First-principles data

Crystal, System, Theory, Remark, Result
(2×1)-reconstructed Ge(100) surface with each dimer atom capped by a single Br, "etch step (*Ge)GeBr3 → *GeBr + GeBr2(g) (GeBr2 leaving; once the site has reacted with 2 Br2), supercell cross-section 1.28 nm²", r²SCAN+rVV10, not checked against measurements; includes the strain of a crowded layer; may include the relief of strain in an etched pit; other bonds change too, "reaction energy (to the adsorbed products, before desorption) -0.72 eV"
decomposition of HCOOH* to COOH* + H* over Rh(111) in the presence of coadsorbed cyclopentadienyl (Cp) at 1.3 nm⁻², cell cross-section 1.57 nm^2, optB88-vdW//rev-vdW-DF2, not checked against measurements, reaction energy (each species adsorbed separately) -0.64 eV
the reaction HCHO* → HCO* + H* on Mo(110) precovered with 6.2 I per nm², 1.12 nm² cell, r²SCAN+rVV10//rev-vdW-DF2, not checked against measurements, reaction energy (each species adsorbed separately) -0.72 eV
amorphous-phase InGaZnO4, "reaction In-O + H2S → In-SH + H-O of one molecule with one In-O bond, for a single typical 2.12 Å bond, target In 5-fold coordinated by O, leaving O 4-fold by In at 90°, 99° and 117° to the bond", PBE0-D3(BJ) on r²SCAN+rVV10 geometries, the same calculation in r2SCAN+rVV10 missed its lab check on reaction energies; a learned potential made the glass; other bonds change too; the search is unsure in glasses with a metal; the attacked bond doesn't fully break, "reaction energy (from the free gas and the empty glass, negative if favourable) 2.33 eV"
reaction H2* → 2 H* on Ru/Si-terminated CsCl-type RuSi(110) precovered with 14.4 Si per nm², cell cross-section 0.97 nm^2, optB88-vdW//rev-vdW-DF2, not checked against measurements; the surface itself rearranges, reaction energy (each species adsorbed separately) -0.56 eV
"hydrogenated amorphous silicon, with 10% H (modelled as H12Si108)", "reaction Si-H + HCl → Si-Cl + H2 of one molecule with one Si-H bond, at one 1.49 Å bond picked for a low transition state, with the attacked Si bonded to H at 1.49, Si at 2.34, Si at 2.36 and Si at 2.37 Å, and the leaving H to 1 Si", r²SCAN+rVV10, this method missed its lab check on reaction energies; a learned potential made the glass; some cells of the glass have a lower form, "reaction energy (from the free gas and the empty glass, with the by-product removed to the gas, negative if favourable) 0.05 eV"
the reaction cyclo[CH(SiH3)CHCHCHCH]* → cyclo[CH(SiH2)CHCHCHCH]* + H* on Si-terminated ZrSi2(021) (axes c < a < b), -, RPBE//rev-vdW-DF2, not checked against measurements, reaction energy (each species adsorbed separately) -0.68 eV
the reaction CH3CH(CH3)OH* → CH3CH(CH3)O* + H* on Si/Ti-terminated C54-TiSi2(131) (axes a < b < c), -, rev-vdW-DF2, not checked against measurements, reaction energy (each species adsorbed separately) -0.73 eV
amorphous-phase Zr2Al2O7, "reaction Zr-O + HBr → Zr-Br + H-O of one molecule with one Zr-O bond, avg. over 3 typical bond sites", PBE0-D3(BJ) on r²SCAN+rVV10 geometries, the same calculation in r2SCAN+rVV10 missed its lab check on reaction energies; a learned potential made the glass; the search is unsure in glasses with a metal; at some sites the attacked bond doesn't fully break, "reaction energy (from the free gas and the empty glass, negative if favourable) 2.45 eV"
formation of Ta(HI)(NH)I4* from Ta(NH2)I5* on the N-terminated (10-11) facet of ε-phase TaN, -, optB88-vdW//rev-vdW-DF2, this method puts whole depositions too far uphill, reaction energy (each species adsorbed separately) 0.92 eV
SiO2(101) surface (α-cristobalite) bearing 4.9 OH/nm² as single silanols, "reaction O-Ru(C5H5)* + H2O → O-Ru(OH)* + CpH (co-reactant's ligand exchange; following O-H* + RuCp2 → O-Ru(C5H5)* + CpH; the grafted Ru is bonded to one O and one OH of the surface), periodic surface cell, 1.63 nm²", r²SCAN+rVV10, not checked against measurements; the product has a lower form, "reaction energy (from the separated reactants to the separated products) 2.32 eV; reaction energy (from the separated reactants to the adsorbed products, before desorption) -0.05 eV; desorption energy of the gaseous product 2.36 eV"
"loss of one O atom from adsorbed HCOOH to the Ir(111) surface, leaving CHOH* and O*, at a chlorine precoverage of 7.8 atoms per nm²", cell cross-section 1.03 nm^2, rev-vdW-DF2, "not checked against measurements; the layer rearranges into a higher form than its reference, and a lower one may exist; the search may have missed a lower arrangement of the layer", reaction energy (each species adsorbed separately) 0.81 eV